We ran TPSS on MgCuO2 [Pm, #6] and found that its near-Fermi-level density of states (DOS, window half-width ≈ 0.4 eV) is 0.568 states/eV per atom, its near-E_F spin polarization is -54.06 % and its largest local magnetic moment (spin contribution) is 0.607 μ_B.

In the lab, unstrained GaSb (F-43m) shows a band gap of 0.67 eV (direct). When cubic gallium antimonide (biaxial ε_∥ = -0.75%, (110) plane) is calculated with B3LYP+SOC, the theoretical direct gap E_g,dir is 0.401 eV.

We ran GFN1-xTB (tight binding) on rock-salt germanium carbide [Fm-3m, #225] and found that its near-Fermi-level density of states (DOS, window half-width ≈ 0.2 eV) is 0.469 states/eV per atom, its ⟨v_F⟩ is 5.413 10⁵ m/s and its total energy with respect to the Cm structure is 888.2 meV atom⁻¹.

We ran DFT (PBE) on PbGe2C3 [P3m1, #156] and found that its lowest zone-centre optic mode frequency (negative when imaginary) is 83.18 cm^-1.

When a sheet of MoSe2 is calculated with DFT (PBE), the mean in-plane stiffness (2D Young's modulus) is 103.7 N/m.

When Cd2CrO4 [I4/mmm, #139] is calculated with DFT (PBE), the near-Fermi-level density of states (DOS, window half-width ≈ 0.2 eV) is 0.326 states/eV per atom, the near-E_F spin polarization is 88.72 % and the largest local magnetic moment (spin contribution) is 1.512 μ_B.

We ran DFT (r2SCAN) on ordered GeHf0.5Ti0.5O3 [Fm-3m, #225] and found that its average electron effective mass is 0.29 m_e.

When ordered In0.2Ga0.2Al0.6N [R3m, #160] is calculated with PW91 (remark: doubtful: it includes the strain energy of another functional's geometry), the formation energy is -1.04 eV per atom.

We ran DFT (LDA) on ordered InGa0.5Al0.5O3 [Cm, #8] ((100) biaxial strain, ε_∥ = -3.6%, ε_⊥ = 0) and found that its theoretical direct gap E_g,dir is 2.142 eV.

We ran DFT (PBEsol) on MgCdZn2O4 [Pm] and found that its atomic volume is 13.5 Å3/atom.

We ran DFT (PBEsol) on Fe3Co [Cmmm, #65] (+1.6% strain along the [100] axis, no transverse cell relaxation) and found that its average nearest-neighbor distance is 2.426 Å, its min. Fe–1NN distance is 2.424 Å and its largest Fe–ligand distance in the first coordination shell is 2.448 Å.

When Ge3P4 [P6_3/m, #176] is calculated with DFT (r2SCAN) (remark: without LO-TO splitting), the highest Γ-point phonon frequency is 412 cm^-1.